We ran r2SCAN molecular dynamics on the recoil ejection of HfCl2 from the surface of amorphous HfO2 surface with 6.7 nm⁻² OH, modified by OH→Cl replacement at 3.3 nm⁻² (single trajectory, E_recoil = 19.18 eV, HfCl2 with its bridging ligands kicked collectively along the outward normal, 5 Hf–O + 2 Cl–Hf bonds to the surface, Hf depth 3.39 Å below the top atom, cell area 1.19 nm², 0 K, leaving fragment = kicked atoms + ligands still attached − any lost) (remark: may be off, as the trajectory didn't conserve energy well; a learned potential made the glass) and found that its fragment rise at 142.3 fs is 3.50 Å, its fragment rise at 184.3 fs is 4.01 Å, its fragment rise at 246.81 fs is 4.51 Å, its fragment rise at 370.31 fs is 5.00 Å and its fragment rise at 503.22 fs is 5.50 Å.

We ran r2SCAN with semicore states on an O atom (bonded to 3 In and 1 Ga at 1.88 to 2.34 Å) in amorphous In-Ga oxide (In:Ga = 2:1) (defect-free, quenched sample 4) (remark: such values missed their lab check; a learned potential made the glass) and found that its oxygen-17 quadrupolar coupling C_Q is -2.56 MHz.

We ran HSE06-D3(BJ)//r2SCAN+rVV10 with a CCSD(T) cluster correction on the reaction Si(SiH3)4(g) + H* → Si(SiH3)3* + SiH4(g) (exchange with a surface group; the two bonds swap partners) at a surface Si atom on H-passivated Si(111) (1.15 nm² supercell) (remark: not checked against measurements) and found that its E_ads before reaction (negative = bound) is -0.49 eV, its reaction energy with both reactants and products at infinite separation is -0.66 eV, its E_rxn with the gaseous product still adsorbed, relative to the separated reactants is -0.81 eV and its energy required to desorb the gaseous product is 0.15 eV.

When the gas-phase ligand exchange HfI4 + TiCl4 → HfClI3 + TiCl3I is calculated with transition-state theory with Eckart tunneling on PW6B95-D3(BJ)//ωB97X-D3(BJ) (remark: not checked against measurements; a lower saddle may exist; overstated, as the saddle lies below the reactants), the log₁₀[k∞(100 °C)/(cm³ molec⁻¹ s⁻¹)] is -12.9, the log₁₀[k∞(200 °C)/(cm³ molec⁻¹ s⁻¹)] is -13.3, the log₁₀[k∞(300 °C)/(cm³ molec⁻¹ s⁻¹)] is -13.6 and the log₁₀[k∞(400 °C)/(cm³ molec⁻¹ s⁻¹)] is -13.8.